formula & system & theory & remark & core-level O 1s binding energy (from the vacuum level of the adsorbate-free surface, calibrated to one measured line) [eV] & core-level O 1s binding-energy shift (relative to the substrate's own line) [eV] & initial-state part of the O 1s shift (relative to the substrate's own line) [eV] & final-state (screening) part of the O 1s shift (relative to the substrate's own line) [eV] \\
\hline
low-cristobalite SiO2 (101) facet terminated by single silanols at 4.9/nm² & O atom (in ClHO2V; bonded to H and V; accepting an H bond from O, donating an H bond to O) of the adsorbed product of the step O-VOCl2* + H2O → O-VOCl(OH)* + HCl (earlier: VOCl3 binds at O-H and loses Cl as HCl), coverage = 0.61/nm2 & r²SCAN ΔSCF on r²SCAN+rVV10 geometries & its lab check passed, but had no case like this; the product may have lower forms & 537.80 & -0.18 & 0.53 & -0.71 \\